First-principles data

1. ilmenite-type magnesium metastannate (space group R-3, rhombohedral): DFT (r2SCAN) ε<sub>STH</sub> − ε<sub>VBM</sub> 1.81 eV, self-trapping energy of the hole polaron 0.672 eV
2. orthorhombic beryllium silicon nitride (space group Pna2<sub>1</sub>, orthorhombic): DFT (r2SCAN) ε<sub>STH</sub> − ε<sub>VBM</sub> 1.29 eV, self-trapping energy of the hole polaron 0.15 eV
3. Mg4ZnO5 (space group C2/m): DFT (r2SCAN) ε<sub>STH</sub> − ε<sub>VBM</sub> 1.63 eV, self-trapping energy of the hole polaron 0.56 eV
4. NaBa3SbO6 (space group R-3c): r2SCAN+rVV10 ε<sub>STH</sub> − ε<sub>VBM</sub> 1.74 eV, self-trapping energy of the hole polaron 0.529 eV
5. ordered Ge<sub>0.5</sub>Si<sub>0.5</sub>S<sub>2</sub> (space group I-4, tetragonal): r2SCAN+rVV10 ε<sub>STH</sub> − ε<sub>VBM</sub> 0.48 eV, self-trapping energy of the hole polaron 0.03 eV
6. C<sub>5</sub>H<sub>9</sub>ON (space group P2<sub>1</sub>/c, monoclinic): r2SCAN+rVV10 ε<sub>STH</sub> − ε<sub>VBM</sub> 3.54 eV, self-trapping energy of the hole polaron 0.375 eV
7. Ba<sub>2</sub>Sc<sub>2</sub>O<sub>5</sub> (space group Pbam, orthorhombic): DFT (r2SCAN) ε<sub>STH</sub> − ε<sub>VBM</sub> 1.35 eV, self-trapping energy of the hole polaron 0.51 eV
8. Sm<sub>3</sub>OSF<sub>5</sub> (space group Pm, monoclinic): DFT (r2SCAN) ε<sub>STH</sub> − ε<sub>VBM</sub> 1.57 eV, self-trapping energy of the hole polaron 0.65 eV, activation energy for hole hopping 0.287 eV
9. Mg3NF3 (space group Pm-3m): DFT (r2SCAN) ε<sub>STH</sub> − ε<sub>VBM</sub> 2.59 eV, self-trapping energy of the hole polaron 1.05 eV
10. Tl<sub>3</sub>(CO<sub>3</sub>)F (space group P6<sub>3</sub>/m, hexagonal): r2SCAN+rVV10 ε<sub>STH</sub> − ε<sub>VBM</sub> 2.05 eV, self-trapping energy of the hole polaron 0.79 eV
11. K<sub>2</sub>Zn<sub>3</sub>S<sub>4</sub> (space group Ibam, orthorhombic): DFT (r2SCAN) ε<sub>STH</sub> − ε<sub>VBM</sub> 0.86 eV, self-trapping energy of the hole polaron 0.132 eV
12. SrTe<sub>3</sub>O<sub>8</sub> (space group P4<sub>2</sub>/m, tetragonal): DFT (r2SCAN) ε<sub>STH</sub> − ε<sub>VBM</sub> 1.34 eV, self-trapping energy of the hole polaron 0.48 eV, depth of the small hole polaron state localised on oxygen 0.00 eV
13. calcium tellurite (space group P2<sub>1</sub>, monoclinic): DFT (r2SCAN) ε<sub>STH</sub> − ε<sub>VBM</sub> 2.27 eV, self-trapping energy of the hole polaron 0.81 eV
14. Sr<sub>3</sub>B<sub>6</sub>O<sub>11</sub>F<sub>2</sub> (space group P2<sub>1</sub>, monoclinic): DFT (r2SCAN) ε<sub>STH</sub> − ε<sub>VBM</sub> 2.71 eV, self-trapping energy of the hole polaron 1.102 eV
15. SrHf(BO<sub>3</sub>)<sub>2</sub> (space group R-3, rhombohedral): DFT (r2SCAN) ε<sub>STH</sub> − ε<sub>VBM</sub> 2.31 eV, self-trapping energy of the hole polaron 0.89 eV
16. Sr<sub>3</sub>Ga<sub>2</sub>O<sub>6</sub> (space group I4/mmm, tetragonal): DFT (r2SCAN) ε<sub>STH</sub> − ε<sub>VBM</sub> 0.86 eV, self-trapping energy of the hole polaron 0.25 eV, depth of the small hole polaron state localised on oxygen 0.86 eV